formula & space group & case & functional & atomic volume [Å³/atom] \\
\hline
rhombohedral gallium indium sulfide Ga3In2S2 & R-3m & - & PET-OMAD-S (machine-learned potential) & 20.2 \\
Pb4CdSTe4 & R-3m & +3% uniaxial strain along [1-100] & r2SCAN+rVV10 & 31.4 \\
trigonal Co2Si2Ge & P-3m1 & - & SCAN & 12.1 \\
Sc2InN3 & P-3m1 & at 2 GPa & r2SCAN0 & 11.6 \\
orthorhombic LaPdGa intermetallic & Imm2 & - & r2SCAN meta-GGA & 22.0 \\
orthorhombic scandium silver zirconium sulfide ScAgZrS4 & Imma & - & PET-OMAD-S (machine-learned potential) & 21.2 \\
tetragonal ScTaGa intermetallic & P4/nmm & - & r2SCAN meta-GGA & 19.4 \\
tetragonal CaY3 intermetallic & P4/mmm & - & r2SCAN meta-GGA & 35.4 \\